DFT results

diamond cubic Si, nickel interstitial defect complexed with a substitutional bismuth atom, net spin 0 μB at charge +1 and 1 μB at charge 0; HISS + one-dimensional multiphonon theory with HSE06 coupling (remark: the pair isn't bound at some charges; depends on the cell's size; other routes probably dominate; such values missed their lab check badly, and real capture can be far faster); electron capture cross-section σ_n at 300 K via direct multiphonon emission, defect charge q = +1 before capture 2e-14 cm²
amorphous indium gallium zinc oxide with an atomic ratio of In:Ga:Zn = 3:1:2, O atom (neighbours Ga at 1.90 Å (which has 4 O), Zn at 1.98 Å (4 O), In at 2.13 Å (5 O); 1.72 Å from the defect) at an O vacancy (charge +2; the missing O was bonded to 3 In and 1 Ga; nearest metals Ga at 2.2 Å, In at 2.3 Å, In at 2.4 Å, In at 2.5 Å and Zn at 3.2 Å), 1 eV broadening, energy scale calibrated to ZnO's measured peak; r2SCAN with half a core hole (remark: not checked against measurements; a learned potential made the glass); X-ray absorption cross-section σ at O K-edge peak 1 of 4 1.61 Mb; cross section at the 2nd of 4 maxima in the O K-edge NEXAFS 0.72 Mb; σ_peak (O K-edge XAS, peak 3 of 4) 0.41 Mb; absolute height of the 4th of 4 oxygen K-edge XAS peaks 0.42 Mb